Simulation summary

Compound & Space group & Theory & Mean distance from the Hf site to its 10 nearest neighbours [Å] \\
\hline
ordered HfGe$_{0.5}$Si$_{1.5}$ & C2, #5 & DFT-r2SCAN & 2.824 \\
HfPt$_{3}$Si$_{4}$ & Pm, #6 & DFT-r2SCAN & 2.774 \\